Calculated properties

Task: estimate the r²SCAN result for NbW₂Mo₈ (space group C2/m, no. 12) ((001) in-plane biaxial strain of +2.4%).
Answer: average volume per atom 16.3 Å³/atom

Q: What does SevenNet-l3i5 (machine-learned potential) give for ScTiCu₄In₂ (space group I4mm, no. 107)?
A: The formation energy per atom is -0.12 eV per atom.

Q: What does PBEsol+DMFT give for Fe₅Co₂Pd (space group I4̄m2, no. 119) ((001) in-plane biaxial strain of +1%)?
A: The maximum PM-phase persistent d-shell moment is 2.322 μ_B and the maximum short-time (τ = 0) d-shell moment is 2.632 μ_B.

Task: estimate the r²SCAN result for Ti₂VPtN (space group P4/mmm, no. 123).
Answer: average DOS within approximately ±0.2 eV of the Fermi level 0.580 states/eV per atom

Task: estimate the SOGGA result for ordered VS₀.₅Se₁.₅ (space group Pmm2, no. 25).
Answer: magnetic moment 0.29 μ_B/atom

Q: What does r²SCAN give for Co₂TiSi₂ (space group I4/mmm, no. 139) (lattice fixed to that of Co₂HfSi₂)?
A: The calculated E_g is 0.00 eV.

Q: What does r²SCAN give for Ca₂OsBiO₆ (space group R3̄, no. 148)?
A: The calculated E_g is 0.56 eV.

Task: estimate the HSE12s result for CeNiCd (space group P-62m).
Answer: average DOS within approximately ±0.2 eV of the Fermi level 0.834 states/eV per atom